Computed values

1. monoclinic (P21/c) ZrO2 with La on 6.25% of the cation sites and Cl on 3.12% of the anion sites, stress-free, one quasi-random Zr30La2O62Cl2 cell: r2SCAN+rVV10 Cl effective coordination number 3.7, average bond length of Cl 2.652 angstrom
2. monoclinic (P21/c) ZrO2 with Al on 3.12% of the cation sites and Cl on 1.56% of the anion sites, stress-free, one quasi-random Zr31AlO63Cl cell: r2SCAN+rVV10 Cl effective coordination number 2.8, average bond length of Cl 2.420 angstrom